First-principles data

* NaAsSe3 (C2/m): DFT (PBEsol) speed of sound (shear waves, polycrystal) 1.043 km/s, θ_D from elastic constants 118.5 K
* CaHfPt2Al (I-4m2): r2SCAN meta-GGA average DOS within approximately ±0.2 eV of the Fermi level 0.621 states/eV per atom, directionally averaged bare plasma frequency 4.016 eV, bare in-plane plasma frequency ω_p,ab 4.230 eV, ω_p ∥ c 3.548 eV, ρ_0λ averaged over transport directions 14.60 10⁻¹⁶ Ω m², product of resistivity and electron mean free path in the ab plane 13.12 10⁻¹⁶ Ω m²
* orthorhombic ZnSiN2 (Pna21), +1% biaxial strain in the (001) plane, other dimensions held: r2SCAN+D3(BJ) (remark: without LO-TO splitting) highest Γ-point phonon frequency 941 cm⁻¹
* monoclinic CaPtAs2O8 (C2/m), (001) biaxial strain, ε = +1%: r2SCAN meta-GGA lattice constant a 8.086 Å, b-axis lattice constant 5.514 Å, length of lattice vector c 7.056 Å, crystal density 5.417 g/cm^3, mean nearest-neighbour distance 1.769 Å, longest center-to-vertex distance in the O coordination polyhedron 1.736 Å
* rhombohedral ZrSeHCl (R3m): MACE-MPA-0+D3(BJ) (machine-learned potential) mean atomic volume 18.8 A^3/atom
* triclinic CuGeF6 (P-1), (001) biaxial strain, ε = -0.5%: r2SCAN+rVV10 net magnetization 0.12 μB/atom
* titanite-type CaGe2O5 (C2/c): HSE06+BSE refractive index n at 589 nm with electron-hole interaction 1.898
* trigonal Mg2Sc2S2Se3 (P-3m1): rVV10 bulk modulus B_0 37 GPa
* monoclinic Ga3AlSbP3 (Pm), using the Ga3AlSbAs3 cell parameters: r2SCAN meta-GGA (remark: without LO-TO splitting) highest Γ-point phonon frequency 356 cm⁻¹
* GeSiC2 (P-4m2), +3% biaxial strain in the (001) plane: r2SCAN meta-GGA perpendicular strain ε_⊥ along the (001) normal -2.041 %
* orthorhombic Co-Ni-Ag-Ir compound CoNiAgIr (Pmm2), ε_[010] = -0.5%, uniaxial: r2SCAN meta-GGA lattice constant a 2.714 Å, b-axis lattice constant 4.195 Å, length of lattice vector c 4.802 Å, crystal density 12.69 g/cm^3, mean nearest-neighbour distance 2.546 Å, shortest Ni–neighbor distance in the first coordination shell 2.476 Å
* hexagonal Ti-Hf-Al compound Ti6HfAl (P-6m2), (0001) biaxial strain, ε = +0.5%: HSE06 hybrid DFT calculated VBM–CBM gap 0.00 eV
* In6P2As3Sb (P-4m2): HSE06 hybrid DFT calculated direct band gap 0.425 eV, directionally averaged hole effective mass (harmonic mean) 0.088 m₀
* tetragonal barium indium oxide BaIn2O4 (I41/amd): HSE06 hybrid DFT bulk modulus B_0 123 GPa
* tetragonal Ga4BAs5 (I-4m2): r2SCAN meta-GGA mean atomic volume 20.8 A^3/atom
* tetragonal lead hafnium titanium oxide Pb3HfTi2O9 (P4mm): DFT (PBEsol) mean atomic volume 13.0 A^3/atom
* cubic barium scandium gold oxide Ba2ScAuO6 (Fm-3m): vdW-DF3-opt1 (remark: doubtful) directionally averaged hole effective mass (harmonic mean) 2.890 m₀
* KPN2 (Fd-3m): r2SCAN meta-GGA electron band mass 0.48 m₀
* hexagonal lanthanum gold zinc silicide La2AuZnSi2 (P-6m2): HSE06 hybrid DFT (remark: doubtful: it includes the strain energy of another functional's geometry) enthalpy of formation -0.80 eV atom⁻¹
* tetragonal SrB2C2 (P4/mbm): SCAN enthalpy of formation -0.41 eV atom⁻¹
* monoclinic Rb4H2O2BrCl (Pm): DFT (PBEsol) calculated VBM–CBM gap 3.47 eV
* Li2TlBiI4Br2 (P1): r2SCAN meta-GGA (remark: without LO-TO splitting) highest Γ-point phonon frequency 221 cm⁻¹
* monoclinic calcium iron copper oxide Ca3FeCu2O6 (C2/m): r2SCAN+rVV10 net magnetization 0.29 μB/atom
* orthorhombic yttrium iridium silicide Y2IrSi (Amm2), ε_[001] = +2%, uniaxial: r2SCAN meta-GGA average DOS within approximately ±0.2 eV of the Fermi level 0.628 states/eV per atom, average electron speed at the Fermi level 3.285 10⁵ m/s, strain energy 1.746 meV/atom, applied uniaxial stress (σ > 0 for tension) 1.321 GPa